Relaxed structures from a DFT study of atomic Si adsorbed on Si-terminated MnP-type RhSi(011) (axes b < a < c) precovered with 12.6 Si per nm²

They can include metastable forms and reference structures, such as a clean host or a free molecule. Learned potentials proposed many of the starting structures, and made any amorphous part.

A slab (Rh48Si69), relaxed in rev-vdW-DF2 with the first 48 atoms held:
117
Lattice="13.2151 0 0 -5.5688 11.9845 0 0 0 22.5" pbc="T T F"
Si 12.645 1.027 6
Si 5.431 1.414 6
Si 7.949 4.023 6
Si 0.735 4.41 6
Si 3.253 7.019 6
Si 9.255 7.406 6
Si -1.443 10.016 6
Si 4.559 10.403 6
Rh 10.353 0.718 6.726
Rh 1.421 2.201 6.726
Rh 5.657 3.714 6.726
Rh 9.94 5.197 6.726
Rh 0.961 6.71 6.726
Rh 5.244 8.194 6.726
Rh -3.735 9.707 6.726
Rh 0.548 11.19 6.726
Rh 3.475 0.243 6.992
Rh 7.711 1.756 6.992
Rh -1.221 3.239 6.992
Rh 3.015 4.752 6.992
Rh 7.298 6.235 6.992
Rh -1.681 7.748 6.992
Rh 2.602 9.231 6.992
Rh 6.838 10.744 6.992
Si 3.701 2.543 7.718
Si 9.702 2.93 7.718
Si -0.995 5.539 7.718
Si 5.006 5.926 7.718
Si 7.524 8.535 7.718
Si 0.31 8.922 7.718
Si 2.828 11.531 7.718
Si -4.386 11.918 7.718
Si 0.161 2.173 8.795
Si 6.162 2.559 8.795
Si 8.68 5.169 8.795
Si 1.466 5.556 8.795
Si 3.984 8.165 8.795
Si -3.23 8.552 8.795
Si -0.712 11.161 8.795
Si 5.289 11.548 8.795
Rh 6.848 0.35 9.521
Rh 11.084 1.863 9.521
Rh 2.152 3.346 9.521
Rh 6.388 4.859 9.521
Rh -2.544 6.343 9.521
Rh 1.692 7.856 9.521
Rh 5.975 9.339 9.521
Rh -3.004 10.852 9.521
Rh 4.205 1.399 9.801
Rh 8.451 2.935 9.812
Rh -0.463 4.413 9.792
Rh 3.762 5.916 9.823
Rh 8.065 7.415 9.787
Rh -0.945 8.916 9.796
Rh 3.349 10.394 9.778
Rh 7.565 11.892 9.768
Si 9.095 0.731 10.487
Si 4.439 3.684 10.534
Si 10.467 4.085 10.487
Si -0.283 6.719 10.511
Si 5.803 7.067 10.468
Si 8.223 9.724 10.52
Si 1.082 10.061 10.489
Si 1.91 1.069 10.565
Si 5.627 0.4 11.592
Si 11.671 0.77 11.564
Si 0.961 3.382 11.613
Si 6.934 3.78 11.646
Si 9.47 6.375 11.613
Si 2.239 6.778 11.575
Si 4.765 9.413 11.574
Si -2.469 9.767 11.599
Rh -1.35 3.074 12.333
Rh 3.331 0.104 12.43
Rh 7.629 1.575 12.447
Rh 7.17 6.091 12.359
Rh -1.761 7.555 12.42
Rh 2.51 9.088 12.404
Rh 2.931 4.558 12.455
Rh 4.492 7.03 12.517
Rh 8.776 8.557 12.546
Rh -0.213 10.055 12.473
Rh 6.763 10.589 12.504
Rh 4.073 11.545 12.507
Rh 4.992 2.597 12.638
Rh 9.206 4.072 12.551
Rh 0.287 5.573 12.588
Rh 0.696 1.147 12.707
Si 6.417 8.314 13.123
Si 10.009 1.831 13.269
Si 5.244 4.867 13.332
Si -2.04 5.326 13.312
Si 0.56 7.917 13.289
Si -4.107 10.834 13.316
Si 1.718 11.282 13.269
Si 2.672 2.353 13.359
Si 1.903 5.495 14.415
Si -0.791 2.227 14.537
Si 3.077 7.701 14.463
Si 6.436 1.396 14.574
Si -1.957 11.287 14.715
Si 5.078 11.494 14.698
Si 7.425 11.837 14.746
Si 9.015 4.971 14.815
Si 7.656 6.909 14.768
Si 3.222 10.04 14.829
Si 8.396 2.704 14.895
Si -0.226 4.482 14.912
Si -1.927 7.742 14.899
Si 5.234 6.587 14.991
Si 9.16 8.658 15.02
Si -0.346 9.578 15.018
Si 4.098 1.584 15.1
Si 10.396 1.613 15.795
Si 1.348 11.178 15.842
Si -2.118 5.58 15.897
Si -4.004 10.796 15.947

A slab (Rh48Si69), relaxed in rev-vdW-DF2 with the first 48 atoms held:
117
Lattice="13.2151 0 0 -5.5688 11.9845 0 0 0 22.5" pbc="T T F"
Si 12.645 1.027 6
Si 5.431 1.414 6
Si 7.949 4.023 6
Si 0.735 4.41 6
Si 3.253 7.019 6
Si 9.255 7.406 6
Si -1.443 10.016 6
Si 4.559 10.403 6
Rh 10.353 0.718 6.726
Rh 1.421 2.201 6.726
Rh 5.657 3.714 6.726
Rh 9.94 5.197 6.726
Rh 0.961 6.71 6.726
Rh 5.244 8.194 6.726
Rh -3.735 9.707 6.726
Rh 0.548 11.19 6.726
Rh 3.475 0.243 6.992
Rh 7.711 1.756 6.992
Rh -1.221 3.239 6.992
Rh 3.015 4.752 6.992
Rh 7.298 6.235 6.992
Rh -1.681 7.748 6.992
Rh 2.602 9.231 6.992
Rh 6.838 10.744 6.992
Si 3.701 2.543 7.718
Si 9.702 2.93 7.718
Si -0.995 5.539 7.718
Si 5.006 5.926 7.718
Si 7.524 8.535 7.718
Si 0.31 8.922 7.718
Si 2.828 11.531 7.718
Si -4.386 11.918 7.718
Si 0.161 2.173 8.795
Si 6.162 2.559 8.795
Si 8.68 5.169 8.795
Si 1.466 5.556 8.795
Si 3.984 8.165 8.795
Si -3.23 8.552 8.795
Si -0.712 11.161 8.795
Si 5.289 11.548 8.795
Rh 6.848 0.35 9.521
Rh 11.084 1.863 9.521
Rh 2.152 3.346 9.521
Rh 6.388 4.859 9.521
Rh -2.544 6.343 9.521
Rh 1.692 7.856 9.521
Rh 5.975 9.339 9.521
Rh -3.004 10.852 9.521
Rh 4.21 1.395 9.779
Rh 8.451 2.924 9.808
Rh -0.475 4.408 9.79
Rh 3.765 5.915 9.818
Rh 8.048 7.394 9.795
Rh -0.951 8.906 9.777
Rh 3.346 10.39 9.772
Rh 7.586 11.933 9.752
Si 8.244 9.719 10.443
Si 1.93 1.076 10.526
Si 4.457 3.685 10.51
Si 10.447 4.088 10.484
Si -0.28 6.711 10.516
Si 5.792 7.046 10.533
Si 1.061 10.074 10.461
Si 9.099 0.705 10.554
Si 5.623 0.397 11.577
Si 11.61 0.804 11.574
Si 0.918 3.378 11.583
Si 9.428 6.368 11.622
Si 2.245 6.743 11.579
Si 4.751 9.381 11.554
Si -2.475 9.748 11.594
Si 6.938 3.813 11.66
Rh 6.778 10.614 12.208
Rh -1.359 3.101 12.33
Rh 2.461 9.067 12.302
Rh 3.315 0.097 12.372
Rh 7.628 1.565 12.415
Rh 2.904 4.516 12.369
Rh -1.774 7.54 12.378
Rh 7.15 6.137 12.498
Rh 8.745 8.555 12.487
Rh -0.223 10.065 12.451
Rh 4.964 2.561 12.602
Rh 9.19 4.064 12.554
Rh 0.293 5.594 12.621
Rh 4.493 7.089 12.613
Rh 0.666 1.128 12.653
Rh 4.106 11.545 12.66
Si -4.151 10.833 13.249
Si 5.212 4.824 13.288
Si -2.079 5.341 13.309
Si 0.537 7.934 13.316
Si 6.443 8.396 13.278
Si 1.697 11.296 13.25
Si 9.989 1.825 13.431
Si 2.637 2.329 13.357
Si -0.817 2.102 14.423
Si 1.872 5.168 14.419
Si 3.024 7.924 14.396
Si 5.636 10.384 14.377
Si 6.416 1.439 14.535
Si -1.943 11.185 14.61
Si 8.879 4.898 14.829
Si -2.134 7.707 14.816
Si 3.288 10.236 14.787
Si 7.392 11.847 14.792
Si -0.365 4.351 14.889
Si 8.44 2.599 14.999
Si 7.326 6.692 15.017
Si 8.868 8.514 14.995
Si -0.378 9.43 15.026
Si 4.075 1.494 15.054
Si 4.918 6.199 15.111
Si -2.235 5.555 15.848
Si -4.013 10.701 15.829
Si 1.305 11.19 15.771
Si 2.759 6.439 16.262

A slab (Rh48Si69), relaxed in rev-vdW-DF2 with the first 48 atoms held:
117
Lattice="13.2151 0 0 -5.5688 11.9845 0 0 0 22.5" pbc="T T F"
Si 12.645 1.027 6
Si 5.431 1.414 6
Si 7.949 4.023 6
Si 0.735 4.41 6
Si 3.253 7.019 6
Si 9.255 7.406 6
Si -1.443 10.016 6
Si 4.559 10.403 6
Rh 10.353 0.718 6.726
Rh 1.421 2.201 6.726
Rh 5.657 3.714 6.726
Rh 9.94 5.197 6.726
Rh 0.961 6.71 6.726
Rh 5.244 8.194 6.726
Rh -3.735 9.707 6.726
Rh 0.548 11.19 6.726
Rh 3.475 0.243 6.992
Rh 7.711 1.756 6.992
Rh -1.221 3.239 6.992
Rh 3.015 4.752 6.992
Rh 7.298 6.235 6.992
Rh -1.681 7.748 6.992
Rh 2.602 9.231 6.992
Rh 6.838 10.744 6.992
Si 3.701 2.543 7.718
Si 9.702 2.93 7.718
Si -0.995 5.539 7.718
Si 5.006 5.926 7.718
Si 7.524 8.535 7.718
Si 0.31 8.922 7.718
Si 2.828 11.531 7.718
Si -4.386 11.918 7.718
Si 0.161 2.173 8.795
Si 6.162 2.559 8.795
Si 8.68 5.169 8.795
Si 1.466 5.556 8.795
Si 3.984 8.165 8.795
Si -3.23 8.552 8.795
Si -0.712 11.161 8.795
Si 5.289 11.548 8.795
Rh 6.848 0.35 9.521
Rh 11.084 1.863 9.521
Rh 2.152 3.346 9.521
Rh 6.388 4.859 9.521
Rh -2.544 6.343 9.521
Rh 1.692 7.856 9.521
Rh 5.975 9.339 9.521
Rh -3.004 10.852 9.521
Rh 4.211 1.397 9.79
Rh 8.455 2.935 9.799
Rh -0.476 4.396 9.793
Rh 3.759 5.927 9.809
Rh 8.053 7.399 9.786
Rh -0.94 8.927 9.8
Rh 3.338 10.38 9.777
Rh 7.59 11.93 9.764
Si 9.111 0.708 10.511
Si 1.943 1.072 10.52
Si 4.446 3.695 10.508
Si 10.459 4.086 10.475
Si -0.281 6.72 10.503
Si 5.801 7.056 10.494
Si 8.253 9.713 10.466
Si 1.088 10.045 10.509
Si 5.6 0.394 11.579
Si 11.608 0.785 11.57
Si 0.929 3.363 11.588
Si 6.926 3.809 11.649
Si 9.425 6.361 11.618
Si 2.209 6.797 11.602
Si 4.716 9.372 11.552
Si -2.483 9.746 11.62
Rh 6.76 10.6 12.226
Rh 7.612 1.553 12.319
Rh -1.784 7.519 12.334
Rh 3.313 0.078 12.406
Rh -1.379 3.032 12.38
Rh 2.908 4.541 12.37
Rh 7.145 6.109 12.415
Rh 9.196 4.061 12.515
Rh 0.265 5.532 12.543
Rh 4.482 7.062 12.523
Rh 8.731 8.548 12.534
Rh 2.467 9.075 12.472
Rh -0.225 10.072 12.487
Rh 0.679 1.113 12.63
Rh 4.97 2.582 12.606
Rh 4.089 11.543 12.602
Si 9.941 1.819 13.34
Si 5.194 4.855 13.32
Si -2.056 5.309 13.344
Si 6.375 8.4 13.258
Si -4.164 10.836 13.295
Si 1.695 11.331 13.273
Si 2.651 2.361 13.353
Si 0.438 7.903 13.415
Si 1.897 5.52 14.322
Si -0.499 2.22 14.408
Si 5.573 10.444 14.37
Si 6.468 1.582 14.492
Si 3.07 7.693 14.53
Si 9.009 4.874 14.813
Si 7.665 6.83 14.819
Si -1.912 7.581 14.82
Si 3.248 10.116 14.759
Si -2.002 11.442 14.763
Si 7.356 11.892 14.856
Si 8.491 2.638 14.963
Si -0.196 4.498 14.971
Si 5.234 6.509 14.988
Si 9.191 8.609 14.973
Si -0.128 10.082 15.034
Si 4.116 1.723 15.118
Si 0.209 7.92 15.844
Si 1.55 11.526 15.809
Si -2.189 5.49 15.919
Si -4.004 10.774 15.904

A slab (Rh48Si69), relaxed in rev-vdW-DF2 with the first 48 atoms held:
117
Lattice="13.2151 0 0 -5.5688 11.9845 0 0 0 22.5" pbc="T T F"
Si 12.645 1.027 6
Si 5.431 1.414 6
Si 7.949 4.023 6
Si 0.735 4.41 6
Si 3.253 7.019 6
Si 9.255 7.406 6
Si -1.443 10.016 6
Si 4.559 10.403 6
Rh 10.353 0.718 6.726
Rh 1.421 2.201 6.726
Rh 5.657 3.714 6.726
Rh 9.94 5.197 6.726
Rh 0.961 6.71 6.726
Rh 5.244 8.194 6.726
Rh -3.735 9.707 6.726
Rh 0.548 11.19 6.726
Rh 3.475 0.243 6.992
Rh 7.711 1.756 6.992
Rh -1.221 3.239 6.992
Rh 3.015 4.752 6.992
Rh 7.298 6.235 6.992
Rh -1.681 7.748 6.992
Rh 2.602 9.231 6.992
Rh 6.838 10.744 6.992
Si 3.701 2.543 7.718
Si 9.702 2.93 7.718
Si -0.995 5.539 7.718
Si 5.006 5.926 7.718
Si 7.524 8.535 7.718
Si 0.31 8.922 7.718
Si 2.828 11.531 7.718
Si -4.386 11.918 7.718
Si 0.161 2.173 8.795
Si 6.162 2.559 8.795
Si 8.68 5.169 8.795
Si 1.466 5.556 8.795
Si 3.984 8.165 8.795
Si -3.23 8.552 8.795
Si -0.712 11.161 8.795
Si 5.289 11.548 8.795
Rh 6.848 0.35 9.521
Rh 11.084 1.863 9.521
Rh 2.152 3.346 9.521
Rh 6.388 4.859 9.521
Rh -2.544 6.343 9.521
Rh 1.692 7.856 9.521
Rh 5.975 9.339 9.521
Rh -3.004 10.852 9.521
Rh 4.22 1.411 9.798
Rh 8.452 2.93 9.824
Rh -0.475 4.405 9.797
Rh 3.766 5.917 9.797
Rh 8.056 7.401 9.793
Rh -0.947 8.913 9.794
Rh 3.344 10.392 9.77
Rh 7.587 11.923 9.772
Si 9.093 0.711 10.527
Si 1.932 1.089 10.479
Si 4.455 3.692 10.548
Si 10.449 4.097 10.49
Si -0.284 6.711 10.527
Si 5.799 7.054 10.492
Si 8.252 9.702 10.481
Si 1.078 10.069 10.464
Si 4.745 9.382 11.536
Si 5.621 0.419 11.604
Si 11.596 0.785 11.561
Si 0.941 3.406 11.587
Si 9.465 6.388 11.633
Si 2.237 6.761 11.566
Si -2.495 9.726 11.608
Si 6.95 3.799 11.663
Rh 6.752 10.595 12.248
Rh 3.285 0.078 12.325
Rh -1.372 3.057 12.349
Rh 7.622 1.561 12.425
Rh 2.944 4.565 12.35
Rh 7.168 6.109 12.41
Rh -1.751 7.566 12.433
Rh 2.492 9.086 12.36
Rh -0.229 10.071 12.444
Rh 4.495 7.078 12.549
Rh 0.637 1.105 12.596
Rh 9.215 4.077 12.573
Rh 0.295 5.567 12.61
Rh 8.735 8.558 12.585
Rh 4.096 11.552 12.625
Rh 4.975 2.589 12.69
Si 9.988 1.84 13.349
Si 2.603 2.25 13.257
Si 5.273 4.903 13.338
Si -2.023 5.335 13.335
Si 0.537 7.946 13.305
Si 6.382 8.425 13.28
Si -4.173 10.864 13.308
Si 1.713 11.283 13.251
Si -0.506 2.268 14.388
Si 3.007 7.708 14.441
Si 5.58 10.512 14.391
Si 1.926 5.515 14.454
Si 6.702 1.447 14.651
Si 3.278 10.046 14.744
Si -1.972 11.587 14.684
Si 3.564 3.748 14.81
Si 7.755 6.899 14.78
Si 9.12 4.965 14.861
Si -1.85 7.879 14.89
Si 7.35 11.968 14.891
Si -0.175 4.535 14.988
Si 5.317 6.709 14.967
Si -4.023 8.738 15.033
Si -0.38 9.82 14.973
Si 8.709 2.652 15.109
Si 4.532 1.676 15.498
Si 1.465 11.189 15.793
Si -2.045 5.696 15.909
Si -3.966 10.932 15.899

A slab (Rh48Si69), relaxed in rev-vdW-DF2 with the first 48 atoms held:
117
Lattice="13.2151 0 0 -5.5688 11.9845 0 0 0 22.5" pbc="T T F"
Si 12.645 1.027 6
Si 5.431 1.414 6
Si 7.949 4.023 6
Si 0.735 4.41 6
Si 3.253 7.019 6
Si 9.255 7.406 6
Si -1.443 10.016 6
Si 4.559 10.403 6
Rh 10.353 0.718 6.726
Rh 1.421 2.201 6.726
Rh 5.657 3.714 6.726
Rh 9.94 5.197 6.726
Rh 0.961 6.71 6.726
Rh 5.244 8.194 6.726
Rh -3.735 9.707 6.726
Rh 0.548 11.19 6.726
Rh 3.475 0.243 6.992
Rh 7.711 1.756 6.992
Rh -1.221 3.239 6.992
Rh 3.015 4.752 6.992
Rh 7.298 6.235 6.992
Rh -1.681 7.748 6.992
Rh 2.602 9.231 6.992
Rh 6.838 10.744 6.992
Si 3.701 2.543 7.718
Si 9.702 2.93 7.718
Si -0.995 5.539 7.718
Si 5.006 5.926 7.718
Si 7.524 8.535 7.718
Si 0.31 8.922 7.718
Si 2.828 11.531 7.718
Si -4.386 11.918 7.718
Si 0.161 2.173 8.795
Si 6.162 2.559 8.795
Si 8.68 5.169 8.795
Si 1.466 5.556 8.795
Si 3.984 8.165 8.795
Si -3.23 8.552 8.795
Si -0.712 11.161 8.795
Si 5.289 11.548 8.795
Rh 6.848 0.35 9.521
Rh 11.084 1.863 9.521
Rh 2.152 3.346 9.521
Rh 6.388 4.859 9.521
Rh -2.544 6.343 9.521
Rh 1.692 7.856 9.521
Rh 5.975 9.339 9.521
Rh -3.004 10.852 9.521
Rh 3.359 10.403 9.739
Rh 4.212 1.394 9.784
Rh 8.46 2.93 9.809
Rh -0.479 4.405 9.797
Rh 3.754 5.907 9.78
Rh 8.057 7.407 9.796
Rh -0.948 8.909 9.804
Rh 7.578 11.907 9.819
Si 1.065 10.087 10.443
Si 9.111 0.71 10.526
Si 1.946 1.07 10.513
Si 4.467 3.686 10.502
Si 10.447 4.096 10.498
Si -0.299 6.703 10.544
Si 5.779 7.061 10.496
Si 8.229 9.706 10.524
Si 2.218 6.752 11.542
Si 5.613 0.412 11.583
Si 11.62 0.763 11.593
Si 0.923 3.372 11.574
Si 6.954 3.803 11.647
Si 9.482 6.394 11.638
Si 4.784 9.419 11.568
Si -2.464 9.757 11.609
Rh 2.483 9.127 12.189
Rh 2.918 4.505 12.303
Rh 3.325 0.096 12.401
Rh 7.63 1.583 12.372
Rh -1.36 3.072 12.356
Rh 7.147 6.103 12.4
Rh 4.429 7.069 12.491
Rh -1.725 7.567 12.487
Rh -0.21 10.064 12.474
Rh 6.756 10.598 12.533
Rh 0.687 1.133 12.621
Rh 4.99 2.609 12.627
Rh 9.22 4.093 12.595
Rh 8.766 8.558 12.581
Rh 4.1 11.589 12.6
Rh 0.339 5.571 12.651
Si 1.722 11.326 13.206
Si 2.666 2.35 13.345
Si 5.236 4.916 13.304
Si 0.596 7.944 13.303
Si 6.357 8.288 13.252
Si -4.107 10.857 13.324
Si 9.975 1.841 13.381
Si -2.006 5.337 13.355
Si 2.776 8.021 14.33
Si -0.624 2.156 14.399
Si 2.046 5.098 14.422
Si 6.491 1.552 14.525
Si 7.833 6.926 14.688
Si 5.662 10.217 14.739
Si 3.308 10.27 14.732
Si -1.964 11.446 14.745
Si 7.357 11.839 14.812
Si 9.146 4.965 14.908
Si 8.544 2.689 15.005
Si -0.178 4.399 14.974
Si 4.214 6.235 15.034
Si -1.731 7.815 14.973
Si -3.885 8.715 14.976
Si -0.315 9.789 15.009
Si 4.146 1.73 15.109
Si 1.418 11.332 15.757
Si 5.99 7.976 15.86
Si -3.969 10.857 15.932
Si -1.984 5.624 15.959
